Calculated properties

Formula; Space group; Case; Theory; Remark; Surface energy [J/m2]
Ni3Ta2Si; P63/mmc; (11-22) face; r2SCAN meta-GGA; -; 2.70
TlZn3GaO6; R3m; (11-20) surface; r2SCAN meta-GGA; -; 0.94
Pd2LaO4; I41/a; (211) face; r2SCAN meta-GGA; -; 1.25
Ti4Li2O9; P-3c1; (10-14) face; r2SCAN meta-GGA; -; 0.99
stannite SnCdCu2S4; I-42m; (001) face; r2SCAN meta-GGA; may be polar; 1.02
RuTb4Te; Pnma; (100) face; r2SCAN meta-GGA; -; 0.87
Co3U2Si; P63/mmc; (0001) face; r2SCAN meta-GGA; -; 2.16
Al2Y4O9; P21/c; (011) face; r2SCAN meta-GGA; -; 1.42